{"formula": "CsAsSe2", "sg": "#61", "case": "Se vacancy defect (Vac(Se)), 8c position, (x, y, z) = (0.14, 0.03, 0.42)", "xc": "DD-RSH-CAM", "remark": "further charges may be stable", "transition level above valence band (+1/0) [eV]": 0.98, "transition level below conduction band (+1/0) [eV]": 1.52}
{"formula": "AcSF", "sg": "#129", "case": "Fe-on-Ac substitution (Fe(Ac)), under the most favorable growth conditions for the defect", "xc": "r2SCAN with HSE06 band edges", "formation energy with Fermi level in mid gap [eV]": 2.08}
{"formula": "spodumene (LiAlSi2O6)", "case": "Al vacancy defect (Vac(Al))", "xc": "r2SCAN with HSE06 band edges", "zero phonon line (electron capture at charge -2) [eV]": 3.92, "relaxation energy (electron capture at charge -2) [eV]": 1.97, "mean phonon energy (electron capture at charge -2) [meV]": 71, "classical barrier to nonradiative capture (electron capture at charge -2) [eV]": 0.48, "emission peak if radiative (electron capture at charge -2) [eV]": 1.95, "emission width at 300 K (electron capture at charge -2) [eV]": 0.94}
{"formula": "Ag2MgGeS4", "sg": "I-4", "case": "Mg vacancy", "xc": "r2SCAN with HSE06 band edges", "remark": "further charges may be stable", "transition level above valence band (+2/0) [eV]": 0.37, "transition level below conduction band (+2/0) [eV]": 2.05, "transition level above valence band (0/-2) [eV]": 0.94, "transition level below conduction band (0/-2) [eV]": 1.49}
{"formula": "MgZnSe2", "sg": "#115", "case": "hole trapped by its own lattice distortion", "xc": "r2SCAN+rVV10", "remark": "no self-trapped carrier was found", "trapping energy [eV]": 0.00}
{"formula": "B33 HfNi", "sg": "Cmcm", "case": "(021) surface, ending in half a plane of Ni over Hf", "xc": "DFT-r2SCAN", "work function [eV]": 4.24}
{"formula": "gamma-Y2Si2O7", "sg": "P21/c", "case": "Mg on Y's site", "xc": "DFT-HSE06", "remark": "further charges may be stable", "transition level above valence band (0/-1) [eV]": 0.83, "transition level below conduction band (0/-1) [eV]": 5.89}
{"formula": "C", "sg": "Fd-3m", "case": "Mg on C's site next to a vacancy of C", "xc": "DFT-HSE06", "remark": "Mg_C–v_C(-4) may not be converged", "net spin moment (charge -4) [μB]": 0}
{"formula": "SrO2 (strontium peroxide)", "sg": "#139", "case": "one oxygen and one strontium atom with their lattice sites swapped, charge: 0", "xc": "DFT-r2SCAN", "remark": "ends as another defect, in which an exchanged atom lies far from the site that it was given", "energy to exchange two nearby atoms [eV]": 6.96}
{"formula": "Cu3PSe3S", "sg": "#8", "case": "Mg-on-Cu substitution (Mg(Cu)), 2a position with (x, y, z) = (0, 0, 0)", "xc": "r2SCAN with HSE06 band edges", "remark": "further charges may be stable", "transition level above valence band (+1/0) [eV]": 1.09, "transition level below conduction band (+1/0) [eV]": 0.03}
{"formula": "BaGeF6", "sg": "R-3m", "case": "(11-20) surface, ending in 2 F over BaGeF2", "xc": "DFT-r2SCAN", "surface energy [J/m2]": 0.31}
{"formula": "Sr2Ge2Se5", "sg": "P21/c", "case": "Se vacancy, site 4e at 0.1 0.09 0.94, in the growth that favours it most", "xc": "r2SCAN+rVV10 with HSE06 band edges", "remark": "further charges may be stable", "formation energy with Fermi level at valence band top (charge +2) [eV]": 0.02, "formation energy with Fermi level at valence band top (charge +1) [eV]": 0.33, "formation energy with Fermi level at valence band top (charge 0) [eV]": 0.83, "formation energy with Fermi level at valence band top (charge -1) [eV]": 2.84, "formation energy with Fermi level at valence band top (charge -2) [eV]": 4.48}